formula, symmetry, method, bulk modulus [GPa]
GeScV, P4/nmm, r²SCAN, 121